Simulation summary

We ran PBEsol on the (112̄0) ordered Ta₀.₅Nb₀.₅C surface (P6̄m2) (7.4-Å-thick slab) and found that its density of states within about 0.2 eV of the Fermi level is 0.549 states/eV per atom.
When the (112̄0) In₂Ca surface (P6₃/mmc) (9.7-Å-thick slab) is calculated with PBEsol, the surface energy is 0.88 J/m².